| Compound | Symmetry | Method | Energy of mixing from SiO2 and GeO2 in the P3221 structure [meV/atom] |
|---|---|---|---|
| Si2GeO6 | C2, no. 5 | MACE-MPA-0+D3(BJ) (machine-learned potential) | 7.183 |